Simulation summary

Within hybrid DFT (HSE06), near-interfacial V_O defect with one Cl atom added, a-SiO2 on a-InGaZnO4, model #2 (at a depth of 2.3 Å in amorphous InGaZnO4 from interface 1) (remark: one site in one model; shallow levels aren't counted) is found to have a stable charge q between the valence and conduction band edges of a-InGaZnO4 of 1 e.

V_O–F complex near the a-Al2O3/a-InGaZnO4 interface (at a depth of 0.4 Å in amorphous Al2O3 from interface 2) was studied in HISS (remark: one site in one model; shallow levels aren't counted), where its stable charge q between the valence and conduction band edges of a-InGaZnO4 equals 1 e.

Within hybrid DFT (HSE06), near-interface oxygen vacancy in a-HfO2/a-InGaZnO4 (interface 2, depth 2.8 Å into a-InGaZnO4, CN(Ga) = 1, CN(In) = 2, CN(Zn) = 1) (remark: one site in one model; shallow levels aren't counted; the defect moves or rebonds away from this site; a lower structure may be missing) is found to have a stable charge q between the valence and conduction band edges of a-InGaZnO4 of 2 e.